{"formula": "reaction Si2Cl6* → 2 SiCl3* on Co/Si-terminated CoSi(100) precovered with 1.3 iPr-amd per nm²", "case": "1.56 nm² cell, iPr-amd: N,N'-diisopropylacetamidinate", "xc": "r2SCAN+rVV10//rev-vdW-DF2", "remark": "the same calculation in rev-vdW-DF2 missed its lab check on clean surfaces' barriers; only an estimate, as no saddle converged; the slab's lower magnetic state isn't used; the clean surface's cell may differ in width", "ΔΔE_TS (covered − clean, each vs. gas phase) [eV]": 0.48}
{"formula": "amorphous HfO2 on amorphous In2O3", "case": "O atom (bonded to 1 H at 0.97 Å and 2 In at 2.10 to 2.22 Å; bonded to the added H; 5.8 Å into the amorphous In2O3 from the interface) at an O vacancy with added 2 H (charge +4; 5.2 Å into the amorphous In2O3 from the interface) in a stack", "xc": "r2SCAN ΔSCF on HSE06 geometries", "remark": "atoms' shifts narrowly missed their lab check; one small model of the interface; includes a wider rearrangement of the stack; an unsure alignment; the passivant doesn't stay bonded at the defect", "ΔBE(O 1s) vs. the interior mean of defect-free amorphous In2O3 [eV]": 1.87}
{"formula": "carbon", "sg": "Fd-3m, #227", "case": "substitutional B complexed with substitutional S, ground-state configuration in each charge state", "xc": "DFT-HSE06", "V_rel (q = 0) [Å3]": 9.3, "lower bound over defect orientations of the formation energy change per unit tensile biaxial strain in the (001) plane, defect charge 0 [meV/%]": -612, "(dE_f/dε_∥)_max over orientations, (001) biaxial strain, tension positive, q = 0 [meV/%]": -418, "rate of change of the formation energy with uniaxial-stress tensile strain along [110], q = 0, lowest value over orientations [meV/%]": -392, "highest slope of formation energy vs. tensile strain among defect orientations, uniaxial stress along [110], charge 0 [meV/%]": -196}
{"formula": "carbon-depositing step CH2C* → CH2* + C* on aluminum-terminated NiAl(100)", "xc": "RPBE//rev-vdW-DF2", "remark": "not checked against measurements", "energy of reaction with all species adsorbed separately [eV]": -0.85}
{"formula": "reaction Ta(NH3)(Cp)* → Ta(NH2)(Cp)* + H* on N-terminated ε-TaN(10-11)", "xc": "rev-vdW-DF2", "remark": "the barrier may be far too high, as the path may not begin at the reactant's lowest pose", "N-H separation at the saddle point for the dissociating bond [angstrom]": 1.42, "TS imaginary mode frequency with a frozen slab (absolute value) [1/cm]": 1132, "transition-state net Bader charge of the adsorbate [e]": 0.35, "E_ZPE(TS) − E_ZPE(IS) [eV]": -0.15}
{"formula": "cubic yttrium(III) oxide", "case": "Y-site Ge complexed with O-site N, charge +3, spin 1/2, on the Y site with 6 O at a mean 2.28 Å, about C1 symmetry, nucleus: O with 1 N at 1.35 Å and 3 Y at 2.42 to 2.69 Å, 1.35 Å from the atom with the most spin", "xc": "DFT-HSE06", "smallest-magnitude principal value of the ¹⁷O hyperfine tensor [MHz]": 16.6, "intermediate-magnitude principal value of the ¹⁷O hyperfine tensor [MHz]": 19.8, "largest-magnitude principal value of the ¹⁷O hyperfine tensor [MHz]": -107, "core-polarisation term of the isotropic ¹⁷O HFCC [MHz]": 33.4}
{"formula": "hexagonal gallium(III) nitride", "case": "Ga-site Ir, q = -1, S = 3/2, approximately C_3v symmetry", "xc": "r2SCAN on HSE06 geometries", "N↑ − N↓ summed over all Ga atoms [electrons]": 0.19, "N↑ − N↓ summed over all Ir atoms [electrons]": 1.93, "N↑ − N↓ summed over all N atoms [electrons]": 0.88}
{"formula": "Ga dangling bond (two As and one O neighbours) near the interface of Al2O3 on Ga-terminated GaAs(001)", "case": "0.8 Å into the GaAs from interface 1, the upper cation-terminated (001) face of GaAs against Al2O3, total charge 0, reaction: among the atoms of Ga-H + HF, a step that breaks Ga-H, Al-O, Al-O, O-Al and F-H and forms Ga-O, O-Al, O-Al, Al-F, Al-F, Al-O, Al-O and H-H", "xc": "DFT-r2SCAN", "remark": "one path at one site in one model; a more direct path may be much lower; the start is hardly a minimum; not checked against measurements", "E_TS − E_IS [eV]": 0.01}
{"formula": "elementary step Ir(C2H4)* → Ir* + C2H4* over the (111) facet of iridium with nitrogen preadsorbed at 5.8 atoms nm⁻²", "case": "in-plane cell area 1.03 nm²", "xc": "harmonic transition-state theory on rev-vdW-DF2", "remark": "this method missed its lab check on clean surfaces' barriers; the surface itself rearranges; only an estimate, as no saddle converged", "log10 of the forward rate constant in s⁻¹ at 200 °C": -10.5, "log10 of the forward rate constant in s⁻¹ at 300 °C": -6.7, "log10 of the forward rate constant in s⁻¹ at 400 °C": -4.0, "log10 k_b (s⁻¹ per site, unit coverages) at 300 °C": -0.4}
{"formula": "2H-aluminum nitride", "case": "Al-site Zr complexed with a native N interstitial, charge +1, spin 1/2, about C1 symmetry, nucleus: Al with 4 N at 1.79 to 1.86 Å, 1.79 Å from the atom with the most spin", "xc": "DD-PBE0 on HSE06 geometries", "remark": "the isotropic part lacks core polarization", "²⁷Al isotropic hyperfine coupling constant [MHz]": -13.9, "b(²⁷Al) = (A_∥ − A_iso)/2 [MHz]": 1.38}
{"formula": "a-SiOₓ (x = 1.5, Si44O66 model)", "case": "reaction Si-O + NH3 → Si-NH2 + H-O of one molecule with one Si-O bond, at a typical Si–O–Si linkage of 165°, breaking bond 1.61 Å, target Si bonded to 4 O, leaving O to 2 Si", "xc": "r2SCAN+rVV10", "remark": "this method missed its lab check on reaction energies; the glass is a bond-switching model; other bonds change too", "E(product) − E(empty glass) − E(free molecule) [eV]": 1.27}
{"formula": "m-zirconium oxide", "case": "Zr-site Si complexed with Zr-site Ti, charge +1, spin 1/2, about C1 symmetry, nucleus: Zr with 7 O at 2.04 to 2.28 Å, 2.18 Å from the atom with the most spin", "xc": "DFT-HSE06", "remark": "a lower, rearranged state exists; the isotropic part lacks core polarization", "⁹¹Zr anisotropic hyperfine coupling constant b (A∥ = a + 2b) [MHz]": -0.94}
{"formula": "SiH3N(CH3)2(a) → N(CH3)2(a) + SiH3(a) on Si-terminated Mo3Si(110) with 3.7 adsorbed PF3 per nm²", "case": "in-plane cell area 1.35 nm²", "xc": "RPBE//rev-vdW-DF2", "remark": "the layer rearranges into a higher form than its reference, and a lower one may exist; the reactant is unbound in this method, so this means little", "E_TS − E_IS, with the adsorbed reactant as initial state [eV]": 1.45}
{"formula": "corundum (aluminium oxide)", "case": "Al-site Ga complexed with Al-site Si, charge -1, atom: Ga with 6 O at 2.10 to 2.58 Å, part of the defect", "xc": "r2SCAN ΔSCF", "remark": "such values missed their lab check, which had only other elements", "Ga 2p core-level binding energy shift relative to substitutional Ga on the Al site in charge state 0 [eV]": -2.56, "initial-state Ga 2p binding-energy shift with respect to the Ga_Al defect with charge 0 [eV]": -2.18, "core-hole screening contribution to the Ga 2p binding-energy shift with respect to substitutional Ga_Al with charge 0 [eV]": -0.38}
{"formula": "HI(ad) → H(ad) + I(ad) on the Si-terminated NbSi2(10-12) slab pre-dosed with 7.8 F per nm²", "case": "in-plane cell area 1.53 nm²", "xc": "rev-vdW-DF2", "remark": "this method missed its lab check on clean surfaces' barriers; the surface itself rearranges; the layer rearranges into a lower form than its reference; the layer has a lower arrangement that the search missed; the barrier may be too high, as the path starts above the reactants' lowest state; counts from the reactant's rearranged layer; the top may be too high, as its layer is in a higher form than the reactant's", "E_TS − E_IS, with the adsorbed reactant as initial state [eV]": 0.77}
{"formula": "reaction TiI4* → TiI3* + I* on Al-terminated γ-TiAl(110) precovered with 17.5 Al per nm²", "case": "in-plane cell area 1.37 nm²", "xc": "r2SCAN+rVV10//rev-vdW-DF2", "remark": "the same calculation in rev-vdW-DF2 missed its lab check on clean surfaces' barriers; the energy of spin polarization is rev-vdW-DF2's; the slab's lower magnetic state isn't used; it binds differently on the clean surface; DFT didn't follow the whole path; the clean surface's value is doubtful", "ΔΔE_TS (covered − clean, each vs. gas phase) [eV]": -1.37}
{"formula": "β-silicon nitride", "case": "Si-site Ti complexed with a N monovacancy, 3-coordinate N site, mean N–Si bond length 1.73 Å, spin-only moments 1 μB (charge 0) and 0 μB (charge -1)", "xc": "HISS", "remark": "a lower electronic state was found; such values missed their lab check", "E_em^vert (e⁻ capture, initial q = 0) [eV]": 2.14, "vertical optical transition energy for electron ionization at q = -1 [eV]": 4.25, "E_em^vert (h⁺ capture, initial q = -1) [eV]": 2.38, "E_abs for hole photoemission to the valence band from q = 0 (vertical) [eV]": 4.48}
{"formula": "RuAl(110) bearing 1.0 Cl per nm² on the terrace", "case": "etch step *RuCl2 + *Cl → RuCl3(g) (the Ru is an adatom, and takes Cl from the terrace), surface area of 1.00 nm² per cell", "xc": "transition-state theory on RPBE//r2SCAN+rVV10", "remark": "not checked against measurements; its electronic state is in doubt; r2SCAN+rVV10's magnetism here may be an artefact; the products lie above the transition state", "log10 of the rate constant of the barrier-crossing step at 25 °C, with k in s⁻¹": 2.3, "log10 of the rate constant of the barrier-crossing step at 250 °C, with k in s⁻¹": 6.9, "log10 of the rate constant of the barrier-crossing step at 600 °C, with k in s⁻¹": 9.4}
{"formula": "H-terminated Si(110) (apart from the reaction site)", "case": "band of the Si-H stretch of SiH bonded to three Si (2 modes per cell) at the reacting site after the step Br* + H* → HBr(g) (at two bonded surface atoms (Ge-Br and Ge-H)), in-plane cell area of 1.3 nm²", "xc": "rev-vdW-DF2", "remark": "the product may have lower forms", "mean bond length ⟨r⟩ of the stretching bonds [angstrom]": 1.509}
{"formula": "IGZO", "sg": "P2/m, #10", "case": "Zn-site Al complexed with a native O interstitial, ordered cations, spin moment of 1 μB in the 0 charge state and 0 μB in the -1 charge state", "xc": "DD-r2SCAN", "remark": "one charge is never the lowest (negative U)", "ΔQ in the one-dimensional configuration coordinate diagram (0/-1) [amu^½ Å]": 3.83, "largest atomic displacement between the 0 and -1 charge states [angstrom]": 0.29}
{"formula": "tetragonal (P42/nmc) HfO2 with Al on 12.5% of the cation sites, Si on 6.25% of the cation sites and compensating vacancies on 3.12% of the O sites", "case": "stress-free, one quasi-random Hf26Al4Si2O62 cell", "xc": "HSE06 on r2SCAN+rVV10 geometries", "remark": "not checked against measurements; the tetragonal cell is distorted, and is tetragonal only on average", "calculated band gap E_g (counting any defect levels) [eV]": 5.89}
{"formula": "surface step Mo(CH2CHCHCH2)3* + O* → Mo(CH2CHCHCH2)2(CH2CHCCH2)* + OH* on the (110) face of molybdenum", "xc": "r2SCAN+rVV10//rev-vdW-DF2", "remark": "this method puts whole depositions too far uphill", "energy of reaction with all species adsorbed separately [eV]": 0.93}
{"formula": "hexagonal germanium oxide", "case": "Pt interstitial defect", "xc": "DFT-r2SCAN", "remark": "a lower state may be missing; the spin is unsure", "number of unpaired spins in charge state +3": 1, "number of unpaired spins in charge state +2": 0.0, "number of unpaired spins in charge state +1": 1, "number of unpaired spins in charge state 0": 0.0, "Pt site-projected magnetic moment inside the PAW augmentation sphere, defect charge +3 [μ_B]": 0.69, "Pt site-projected magnetic moment inside the PAW augmentation sphere, defect charge +1 [μ_B]": 0.71}
{"formula": "polar Pca2₁ HfO2 containing La on 12.5% of cation sites together with compensating O-site vacancies on 3.12% of O sites", "case": "(001)-oriented film at +2% biaxial strain, single Hf28La4O62 special quasirandom structure", "xc": "DFT (LDA)", "remark": "not checked against measurements; the polar phase is strongly distorted", "calculated band gap E_g (counting any defect levels) [eV]": 3.76}
{"formula": "reaction Rh(CH2CHCH2)(CO)2* → Rh(CH2CHCH2)(CO)* + CO* on Si-terminated MnP-type RhSi(011) (axes b < a < c) precovered with 12.6 H per nm²", "case": "in-plane cell area 1.58 nm²", "xc": "harmonic transition-state theory on RPBE//rev-vdW-DF2", "remark": "the surface itself rearranges; the layer rearranges into a higher form than its reference, and a lower one may exist; no saddle was found on the path; may be too fast, as any rise to the separated fragments isn't counted", "log10 of the reactive sticking coefficient at 300 °C, neglecting site blocking by the layer": -20.7}
{"formula": "solid Pb(C14H23)2 (C14H23 has SMILES CC(C)c1cc(C(C)C)c(C(C)C)[cH-]1)", "case": "P-1 molecular crystal with 1 formula unit in the primitive unit cell", "xc": "r2SCAN+rVV10//rev-vdW-DF2", "remark": "the same calculation in rev-vdW-DF2 missed its lab check on differences between like compounds", "E_sub (no ZPE or thermal corrections) [kJ/mol]": 158.2, "enthalpy change on sublimation at 298 K [kJ/mol]": 154.8}
{"formula": "C at the Σ3 (110) twist grain boundary in bcc W", "case": "interstitial, 2.35 solute atoms per nm²", "xc": "PBEsol with spin–orbit coupling + Landauer transport", "remark": "the same calculation in r2SCAN missed its lab check on pure metals' clean boundaries; the functionals differ widely on the added resistance; may not be converged", "Δγ_GB (specific resistance change from the clean GB) [fΩ m²]": -0.12, "AR [fΩ m²]": 1.53, "average electron reflection coefficient [%]": 53.4, "Landauer conductance per unit cross-sectional area [×10¹⁵ S/m²]": 0.3497}
{"formula": "scission of surface-bound CHCHCHCHCCH into surface-bound CHCHCH and CHCCH on the Hf/N termination of HfN(100)", "xc": "RPBE//rev-vdW-DF2", "E_TS − E_IS, with the adsorbed reactant as initial state [eV]": 1.31}
{"formula": "step (CH3)2NNH2* → CH3N(CH2)NH2* + H* on COD-precovered Ru(0001) (1.3 COD/nm²)", "case": "1.59 nm² cell, cod: 1,5-cyclooctadiene", "xc": "harmonic transition-state theory on RPBE//rev-vdW-DF2", "remark": "any barrier to entering the layer is left out; may be too fast, as any rise to the separated fragments isn't counted", "log10 of the reactive sticking coefficient at 300 °C, neglecting site blocking by the layer": -10.7}
{"formula": "an extra Ni atom in amorphous SrTiO3", "case": "charge 0, mean over cells", "xc": "DFT-r2SCAN", "remark": "a learned potential made the glass", "QTAIM charge of Ni at the transition state of migration [e]": 0.29, "N↑ − N↓ at the saddle point of migration [μ_B]": 0.0, "first-neighbor distance of Ni at the saddle point for migration [angstrom]": 1.86, "strain energy of the amorphous host at the migration saddle point [eV]": 0.99}
{"formula": "α-cristobalite SiO2(101) with 4.9 single silanols per nm²", "case": "C atom (in C8H19HfN2; bonded to 3 H and C; one of 4 alike) of the adsorbed product of the step O-Hf(NEt2)3* → O-Hf(NEt2)(NEtCHMe)* + HNEt2 (earlier: Hf(NEt2)4 binds at O-H and loses NEt2 as HNEt2), coverage 0.61 per nm²", "xc": "r2SCAN ΔSCF on r2SCAN+rVV10 geometries", "remark": "not checked against measurements; the product may have lower forms", "core-level C 1s binding-energy shift (relative to C bonded to 3 H and C in gaseous Hf(NEt2)4) [eV]": -0.15, "initial-state part of the C 1s shift (relative to C bonded to 3 H and C in gaseous Hf(NEt2)4) [eV]": 0.13}
{"formula": "amorphous indium gallium oxide with an atomic In:Ga ratio of 2:1", "case": "O atom (bonded to 2 In and 2 Ga; 2.52 Å from the defect) at an O vacancy holding one H (charge -1; as H on metal; the missing O was bonded to 2 In and 1 Ga; nearest metals Ga at 1.5 Å, In at 2.0 Å, In at 2.6 Å, In at 3.2 Å and Ga at 3.2 Å)", "xc": "DFT-r2SCAN", "remark": "not checked against measurements; a learned potential made the glass; it may ionize in a larger cell; metals trap two of the electrons, and in HSE06 such forms are almost never as stable as charge +1; without the cell's charged background, about 0.2 eV higher per unit of positive charge; with the core hole its sign may differ", "initial-state contribution to the O 1s binding energy shift from the average over O atoms in the defect-free film [eV]": 0.63, "initial-state O 1s core-level binding energy shift relative to the same atom in the defect-free structure [eV]": 0.17}